Computed values

Zn4CdS2Se3 (space group R3m, rhombohedral), (11-20) surface, 7.9 Å film by mBEEF → electron affinity 3.84 eV
BiSbTe2Se, neutral Se antisite on the Te site (site 1 of 4) in a sheet, 20-atom cell by GGA-PBEsol (remark: doubtful) → electron affinity 4.78 eV
Zn2Ge3O8 (space group C2/m, monoclinic), (100) surface, 14.4 Å film by LDA → electron affinity 4.27 eV
CuSrAs (space group P63/mmc, hexagonal), (11-20) surface, 6.3 Å film by GGA-PBEsol → electron affinity 3.62 eV